DFT (r2SCAN) gives Ni₄HfSc₂Ge₂Si₂ in No. 71 a mean interband ε2 from 800 to 2500 nm of 26. DFT (r2SCAN) gives Tc₂ThSi₂ in No. 139 a mean interband ε2 from 800 to 2500 nm of 28. DFT (r2SCAN) gives ZnNiY₂C in No. 123 a mean interband ε2 from 800 to 2500 nm of 24. DFT (r2SCAN) predicts that InNi₄Sc₅ in No. 123 has a mean interband ε2 from 800 to 2500 nm of 18. DFT (r2SCAN) predicts that BiAu₆Ag in No. 123 has a mean interband ε2 from 800 to 2500 nm of 55. DFT (r2SCAN) gives Hg₃OsSc₄ in No. 123 a mean interband ε2 from 800 to 2500 nm of 12. r2SCAN+rVV10 gives SrAu3Bi3 in P63/m a mean interband ε2 from 800 to 2500 nm of 43. DFT (r2SCAN) gives La₄B₃C₄ in No. 10 a mean interband ε2 from 800 to 2500 nm of 16. DFT (r2SCAN) gives Ca3Mg2Sn4 in C2/m a mean interband ε2 from 800 to 2500 nm of 10. DFT (r2SCAN) predicts that CoTh₂B₁₀ in No. 55 has a mean interband ε2 from 800 to 2500 nm of 23. DFT (r2SCAN) gives AlRhHf in No. 189 a mean interband ε2 from 800 to 2500 nm of 27. DFT (r2SCAN) gives PdSr₂Ge₃ in No. 69 a mean interband ε2 from 800 to 2500 nm of 17.